{"compound": "TiNi4P2", "space_group": "P4_2/mnm, tetragonal", "system": "(001) surface plane, 3.5 Å film", "method": "HISS", "remark": "doubtful: it includes the strain energy of another functional's geometry", "specific surface energy [J m⁻²]": 2.04}
{"compound": "Ru2CuO6", "space_group": "P4_2/mnm, tetragonal", "system": "(100) surface plane, 9.0 Å film", "method": "vdW-DF", "remark": "doubtful: it includes the strain energy of another functional's geometry", "specific surface energy [J m⁻²]": 1.10}
{"compound": "Ba4N2HBr", "space_group": "R-3m, rhombohedral", "system": "(11-20) surface plane, 8.0 Å film", "method": "HISS", "remark": "doubtful: it includes the strain energy of another functional's geometry", "specific surface energy [J m⁻²]": 0.37}
{"compound": "ScZr4In", "space_group": "Cmmm, orthorhombic", "system": "(010) surface plane, 21.2 Å film", "method": "r²SCAN", "specific surface energy [J m⁻²]": 1.98}
{"compound": "ordered W0.1Mo0.9", "space_group": "P4/mmm, tetragonal", "system": "(101) surface plane, 9.2 Å film", "method": "PET-OMAD-S (machine-learned potential)", "specific surface energy [J m⁻²]": 3.51}
{"compound": "B2 ScPt", "space_group": "Pm-3m", "system": "(110) surface, 6.9 Å film", "method": "r2SCAN+SOC", "remark": "doubtful: it includes the strain energy of another functional's geometry", "specific surface energy [J m⁻²]": 1.28}
{"compound": "Li2ZnSi", "space_group": "P6_3/mmc, hexagonal", "system": "(0001) surface plane, 8.1 Å film", "method": "HSE", "remark": "doubtful: it includes the strain energy of another functional's geometry", "specific surface energy [J m⁻²]": 0.42}
{"compound": "Pu2Pd2In", "space_group": "P4/mbm, tetragonal", "system": "(100) surface plane, 7.4 Å film", "method": "LDA", "remark": "not the ground state", "specific surface energy [J m⁻²]": 1.54}
{"compound": "Sc6Rh5Ge", "space_group": "Immm, orthorhombic", "system": "(001) surface plane, 13.7 Å film", "method": "r²SCAN", "specific surface energy [J m⁻²]": 1.63}
{"compound": "Sr2HgAsSb", "space_group": "Cmc2_1, orthorhombic", "system": "(010) surface plane, 16.7 Å film", "method": "HSEsol", "remark": "doubtful: it includes the strain energy of another functional's geometry", "specific surface energy [J m⁻²]": 0.69}
{"compound": "NbCoSi", "space_group": "P4/nmm, tetragonal", "system": "(001) surface plane, 12.3 Å film", "method": "r2SCAN+rVV10", "remark": "doubtful: it includes the strain energy of another functional's geometry", "specific surface energy [J m⁻²]": 2.81}
{"compound": "Zr3Fe2Rh", "space_group": "P4/mmm, tetragonal", "system": "(101) surface plane, 12.0 Å film", "method": "GGA-PBEsol", "specific surface energy [J m⁻²]": 2.42}
{"compound": "Pt2AgB", "space_group": "R3m, rhombohedral", "system": "(11-20) surface plane, 4.5 Å film", "method": "PET-MAD-S 1.6 (machine-learned potential)", "specific surface energy [J m⁻²]": 1.39}
{"compound": "Ti3TaIn2C2", "space_group": "P3m1, trigonal", "system": "(11-20) surface plane, 6.2 Å film", "method": "MACE-MPA-0 (machine-learned potential)", "specific surface energy [J m⁻²]": 2.00}
{"compound": "CdZn3Se3Te", "space_group": "P3m1, trigonal", "system": "(11-20) surface plane, 4.1 Å film", "method": "r²SCAN", "specific surface energy [J m⁻²]": 0.21}
{"compound": "Mg2Pd2Ga3", "space_group": "C2/m, monoclinic", "system": "(001) surface plane, 6.2 Å film", "method": "r2SCAN+SOC", "specific surface energy [J m⁻²]": 1.40}
{"compound": "thallous triiodide", "space_group": "Pnma, orthorhombic", "system": "(001) surface plane, 9.6 Å film", "method": "HSE", "specific surface energy [J m⁻²]": 0.03}
{"compound": "Zr2FeSi2", "space_group": "C2/m, monoclinic", "system": "(010) surface plane, 5.8 Å film", "method": "SevenNet-0 (machine-learned potential)", "specific surface energy [J m⁻²]": 2.20}
{"compound": "RhAl8", "space_group": "I4/mmm, tetragonal", "system": "(100) surface plane, 8.4 Å film", "method": "HSEsol", "remark": "doubtful: it includes the strain energy of another functional's geometry", "specific surface energy [J m⁻²]": 1.16}
{"compound": "ZrBi", "space_group": "P4/nmm, tetragonal", "system": "(110) surface plane, 11.2 Å film", "method": "PET-OMAD-S (machine-learned potential)", "specific surface energy [J m⁻²]": 0.76}
{"compound": "Mn3Fe", "space_group": "P63/mmc", "system": "(0001) surface, 11.7 Å film", "method": "MEAM (force field)", "specific surface energy [J m⁻²]": 1.50}
{"compound": "TaNbMoP3", "space_group": "Amm2", "system": "(010) surface, 4.9 Å film", "method": "PET-MAD-S 1.6 (machine-learned potential)", "remark": "doubtful: the cells may differ in a second way, such as a distortion that only some of them made, so their differences needn't come from the stated change", "specific surface energy [J m⁻²]": 2.29}
{"compound": "Cu2MnSiS4", "space_group": "I-42m, tetragonal", "system": "(100) surface plane, 5.3 Å film", "method": "PET-OMat-S (machine-learned potential)", "specific surface energy [J m⁻²]": 0.42}
{"compound": "LaCoC", "space_group": "P2_1/c, monoclinic", "system": "(010) surface plane, 9.4 Å film", "method": "SevenNet-0 (machine-learned potential)", "specific surface energy [J m⁻²]": 0.77}
{"compound": "RhPt4Al5", "space_group": "P4/m", "system": "(101) surface, 5.6 Å film", "method": "HSE", "remark": "doubtful: it includes the strain energy of another functional's geometry", "specific surface energy [J m⁻²]": 1.60}
{"compound": "Sc2GaSn3", "space_group": "I4_1/amd, tetragonal", "system": "(101) surface plane, 8.2 Å film", "method": "r2SCAN+D3(BJ)", "specific surface energy [J m⁻²]": 1.28}
{"compound": "MgRuGa", "space_group": "Amm2, orthorhombic", "system": "(100) surface plane, 14.7 Å film", "method": "HISS", "remark": "doubtful: it includes the strain energy of another functional's geometry", "specific surface energy [J m⁻²]": 1.46}
{"compound": "ScRh2Si2", "space_group": "I4/mmm, tetragonal", "system": "(100) surface plane, 7.9 Å film", "method": "r²SCAN", "specific surface energy [J m⁻²]": 2.12}
{"compound": "Zn2GaPN4", "space_group": "I-4", "system": "(100) surface, 11.1 Å film", "method": "LDA", "remark": "doubtful: it includes the strain energy of another functional's geometry", "specific surface energy [J m⁻²]": 3.04}
{"compound": "TaNb2CrN2", "space_group": "P4/nmm, tetragonal", "system": "(100) surface plane, 4.6 Å film", "method": "GGA-PBEsol", "specific surface energy [J m⁻²]": 2.98}
{"compound": "CdSn3Se4", "space_group": "R-3m, rhombohedral", "system": "(10-10) surface plane, 3.6 Å film", "method": "r2SCAN+SOC", "remark": "doubtful: it includes the strain energy of another functional's geometry", "specific surface energy [J m⁻²]": 0.33}
{"compound": "SrCa5Zn6", "space_group": "Cmmm, orthorhombic", "system": "(010) surface plane, 7.8 Å film", "method": "PET-OMat-S (machine-learned potential)", "specific surface energy [J m⁻²]": 0.57}